{"compound": "Mo7W5", "space_group": "#10", "system": "neutral interstitial carbon, cell size N_atoms = 24", "method": "SCAN+rVV10", "density of states within about 0.4 eV of the Fermi energy [states/eV per atom]": 0.567}
{"compound": "In2ZnPd3(101)", "space_group": "#123", "system": "12.0 Å thick layer", "method": "HSE06 hybrid DFT", "density of states within about 0.2 eV of the Fermi energy [states/eV per atom]": 0.284}
{"compound": "CrMoNb6", "space_group": "#139", "system": "copper dopant on a chromium site, site fraction 1/4", "method": "HSE06 hybrid DFT", "density of states within about 0.4 eV of the Fermi energy [states/eV per atom]": 0.818}
{"compound": "ordered Ba0.5Sr0.5Au2", "space_group": "#191", "system": "neutral gold vacancy, cell size N_atoms = 24", "method": "rMS-RPBEl", "density of states within about 0.4 eV of the Fermi energy [states/eV per atom]": 0.342}